Computed values

When the reaction Co(Me-amd)* + H* → Co* + HMe-amd* on Co(0001) (HMe-amd: N,N'-dimethylacetamidine, Me-amd: N,N'-dimethylacetamidinate) is calculated with rev-vdW-DF2 (remark: this method puts whole depositions too far uphill), the reaction energy E_rxn, non-interacting separate adsorbates is 0.42 eV. When aqueous Cl⁻ association ([Ge(H2O)4]²⁺ + Cl⁻ = [GeCl(H2O)2]⁺ + 2 H2O) is calculated with r2SCAN-D4/SMD//B3LYP-D4 with no outer waters (remark: the same calculation in ωB97M-V/SMD missed its lab check; the method's mean absolute error on like measurements is 8.8 log units), the log10 of the association constant at 25 °C is 15.5. When a Zn atom (bonded to 3 O; to 4 O without the defect; 3.83 Å from the defect) at an O vacancy (charge 0; the missing O was bonded to 1 In and 2 Zn; nearest metals Zn at 1.6 Å, In at 1.8 Å, Zn at 2.1 Å, Zn at 3.8 Å and In at 4.0 Å) in amorphous InGaZnO4 of low density (5.24 g/cm³) is calculated with HSE06 on r2SCAN geometries (remark: such values missed their lab check; a learned potential made the glass), the QCC C_Q for Zn-67 is 55.2 MHz. When wurtzite GaN with Yb on 8.33% of the cation sites (stress-free, one quasi-random Ga44Yb4N48 cell, uniform polarization reversal through the layered hexagonal structure) is calculated with r2SCAN (remark: the same calculation in r2SCAN+rVV10 missed its lab check; real films switch at far lower fields), the Ec,int from the path's maximum slope, forward direction is 35.3 MV/cm and the Ec,int from the path's maximum slope, backward direction is 35.3 MV/cm.